Ca2Pd3Ga (R-3m) was studied in PBEsol, where its elastic constant C33 equals 177.8 GPa, its elastic constant C44 equals 24.25 GPa, its Poisson's ratio (Hill average) equals 0.324, its longitudinal speed of sound in a polycrystal equals 4.613 km/s, its transverse speed of sound in a polycrystal equals 2.353 km/s and its elastic Debye temperature equals 297.8 K.
Within r2SCAN0, cubic KSbN2 (Fd-3m, No. 227) is found to have a calculated smallest direct gap of 2.464 eV and a median energy of the optical transitions of 8.195 eV.
Within HSE06, orthorhombic SnCa4SiO8 (Cmmm, No. 65) is found to have an energy of formation of -2.72 eV/atom.
Within r2SCAN, rhombohedral ScY3O6 (R-3, No. 148) ((10-10) in-plane biaxial strain of +0.75%) is found to have a mean electron mass of 0.58 m_e.
monoclinic Y3MgLi2S6 (C2/m, No. 12) was studied in PET-OMat-S (machine-learned potential), where its energy of formation equals -1.82 eV/atom.
Within optB88-vdW, LaPtGaN (P4/nmm) is found to have a density of states within about 0.2 eV of the Fermi level of 0.323 states/eV per atom.
monoclinic CdAu5Pd6 (P2/m, No. 10) was studied in r2SCAN (remark: doubtful: the average over energy may be far from the value at the Fermi level itself, and can even change the other way), where its density of states within about 0.4 eV of the Fermi level equals 0.659 states/eV per atom.
Sb2O3 (P63mc) (at 12 GPa) was studied in HSE06, where its mean electron mass equals 0.32 m_e.
rhombohedral Sn3GeSi10 (R3m, No. 160) was studied in PET-MAD-S 1.6 (machine-learned potential), where its volume equals 23.3 Å³/atom.
Within r2SCAN, tetragonal Sn4Zr4TiHf (P4/m, No. 83) is found to have an energy of formation of -0.50 eV/atom.
orthorhombic CuH2OCl (Pmma, No. 51) was studied in PBEsol, where its volume equals 11.1 Å³/atom.
Within HLE17, hexagonal CuSrAs (P6_3/mmc, No. 194) is found to have a calculated band gap of 0.52 eV.
Within PBEsol+SOC, trigonal ZnCoSr2O2S2 (P3m1, No. 156) is found to have a net moment of 0.37 μB/atom.
Within r2SCAN, orthorhombic AlScGa4Y2N8 (Amm2, No. 38) is found to have an onset of strong absorption (10 per μm) of 3.493 eV, a reflectance at 589 nm of 20.28 %, a refractive index at 589 nm of 2.639, an extinction coefficient at 589 nm of 0.000, a refractive index at 193 nm of 2.305 and an extinction coefficient at 193 nm of 1.738.
Hg2STe (Pmc21) was studied in r2SCAN, where its bulk modulus equals 46 GPa.
Within SCAN, triclinic SnCd2SiAs2Sb2 (P1, No. 1) (remark: doubtful: the gap is so narrow that the bands may be crossed or inverted) is found to have a calculated smallest direct gap of 0.046 eV.